Computed values

| Compound | Symmetry | System | Theory | Remark | Result | expt. |
|---|---|---|---|---|---|---|
| trigonal MoSi5Sn6 | P3m1 | - | r²SCAN | - | frequency of the lowest Γ-point optical mode (negative values denote imaginary frequencies) 17.75 cm^-1 | - |
| tetragonal SrCuSn2Si | I4mm | - | PET-OMat-S (machine-learned potential) | - | frequency of the lowest Γ-point optical mode (negative values denote imaginary frequencies) 80.24 cm^-1 | - |
| monoclinic ordered Cd0.75Zn0.25Se0.75Te0.25 | Cm | +1.5% strain along [100], no Poisson relaxation | Stillinger-Weber (force field) | - | frequency of the lowest Γ-point optical mode (negative values denote imaginary frequencies) 65.21 cm^-1 | - |
| cubic Ba4Zr3PbO12 | Im-3m | - | SevenNet-l3i5 (machine-learned potential) | - | frequency of the lowest Γ-point optical mode (negative values denote imaginary frequencies) 27.53 cm^-1 | - |
| tetragonal Ti4ZrN4 | I4/m | - | PBEsol | - | frequency of the lowest Γ-point optical mode (negative values denote imaginary frequencies) 189.7 cm^-1 | - |
| trigonal SrNiSeO6 | P312 | - | MACE-MPA-0 (machine-learned potential) | - | frequency of the lowest Γ-point optical mode (negative values denote imaginary frequencies) 104.7 cm^-1 | - |
| rhombohedral ordered In0.25Ga0.75P0.75As0.25 | R3m | - | PBEsol | - | frequency of the lowest Γ-point optical mode (negative values denote imaginary frequencies) 42.28 cm^-1 | - |
| tetragonal ordered Cd0.25Zn0.75S | P-4m2 | - | r²SCAN | - | frequency of the lowest Γ-point optical mode (negative values denote imaginary frequencies) 55.63 cm^-1; average ε∞ 5.478; long-wavelength index of refraction (isotropic average) 2.341; optical anisotropy Δn (ne − no) 0.015 | - |
| orthorhombic AgHS | Aem2 | - | PET-OMat-S+D3(BJ) (machine-learned potential) | doubtful: it relaxed to a cell whose proportions differ from the given one's by over 8% | frequency of the lowest Γ-point optical mode (negative values denote imaginary frequencies) 41.14 cm^-1 | - |
| thortveitite (Sc2Si2O7) | C2/m | (001)-plane biaxial strain: +1.2% | r²SCAN | - | frequency of the lowest Γ-point optical mode (negative values denote imaginary frequencies) 138.6 cm^-1; average ε∞ 3.339; long-wavelength index of refraction (isotropic average) 1.827 | unstrained Sc2Si2O7 (thortveitite, C2/m): refractive index 1.756 (single crystal, at 589 nm, least principal value) |
| 1T-TiS2 | P-3m1 | +2.4% shear strain between [1-100] and [11-20] | rVV10 | - | frequency of the lowest Γ-point optical mode (negative values denote imaginary frequencies) 104.5 cm^-1 | - |
| rhombohedral beta-CuCNS | - | uniaxial [11-20] strain of +1% | PBEsol | - | frequency of the lowest Γ-point optical mode (negative values denote imaginary frequencies) 128.0 cm^-1; average ε∞ 5.035; long-wavelength index of refraction (isotropic average) 2.244 | - |
| triclinic AgBi3S6 | P-1 | uniaxial [010] strain of -1.6% | PET-OMat-S (machine-learned potential) | - | frequency of the lowest Γ-point optical mode (negative values denote imaginary frequencies) 32.63 cm^-1 | - |
| trigonal ordered HfS0.5Se0.5Te | P3m1 | - | r²SCAN+D3(BJ) | - | frequency of the lowest Γ-point optical mode (negative values denote imaginary frequencies) 13.60 cm^-1 | - |
| Ga2Al3O8 | C2/m | -1% biaxial strain in the (010) plane | PBEsol | - | frequency of the lowest Γ-point optical mode (negative values denote imaginary frequencies) 154.7 cm^-1 | - |
| monoclinic ordered NbAs0.25P0.75 | C2 | (001)-plane biaxial strain: -1.5% | PBEsol | - | frequency of the lowest Γ-point optical mode (negative values denote imaginary frequencies) 146.8 cm^-1 | - |
| cubic MoMn2Al | Fm-3m | (001)-plane biaxial strain: -1.5% | MACE-MPA-0 (machine-learned potential) | - | frequency of the lowest Γ-point optical mode (negative values denote imaginary frequencies) 197.8 cm^-1 | - |
| orthorhombic TiMo2Al9 | Fmmm | - | PBEsol | - | frequency of the lowest Γ-point optical mode (negative values denote imaginary frequencies) 75.51 cm^-1 | - |
| tetragonal NaBHfO4 | I-4 | - | MACE-MPA-0 (machine-learned potential) | - | frequency of the lowest Γ-point optical mode (negative values denote imaginary frequencies) 124.6 cm^-1 | - |
| orthorhombic Ca2HgF6 | Immm | (001)-plane biaxial strain: -1.2% | PBEsol | - | frequency of the lowest Γ-point optical mode (negative values denote imaginary frequencies) 97.70 cm^-1; average ε∞ 2.732; long-wavelength index of refraction (isotropic average) 1.653 | - |
| rhombohedral LaTlS2 | R-3m | - | PET-MAD-S 1.6 (machine-learned potential) | - | frequency of the lowest Γ-point optical mode (negative values denote imaginary frequencies) 38.54 cm^-1; average lattice thermal conductivity at 300 K 1.180 W/m-K; basal-plane (⊥ c) lattice thermal conductivity at T = 300 K 1.386 W/m-K; c-axis phonon thermal conductivity κph at T = 300 K 0.769 W/m-K; isotopically pure lattice thermal conductivity κ_pure at 300 K, averaged over x, y and z 1.184 W/m-K | - |
| orthorhombic ordered HgS0.4Te0.6 | Imm2 | - | Stillinger-Weber (force field) | - | frequency of the lowest Γ-point optical mode (negative values denote imaginary frequencies) 34.34 cm^-1 | - |
| fluorite-type PtSn2 | Fm-3m | (111)-plane biaxial strain: +2% | PBEsol | - | frequency of the lowest Γ-point optical mode (negative values denote imaginary frequencies) 117.0 cm^-1 | - |
| trigonal CoCu2In2 | P3m1 | - | PBEsol | - | frequency of the lowest Γ-point optical mode (negative values denote imaginary frequencies) 97.32 cm^-1 | - |